Computed values

parawollastonite (CaSiO₃), T/K = 300
functional: DFT-r2SCAN
third- to second-order force ratio F3/F2 in percent at classical thermal displacements: 14
percentage contribution of four-phonon processes to the scattering of heat-carrying phonons: 7
coherence contribution to lattice thermal conductivity in percent: 17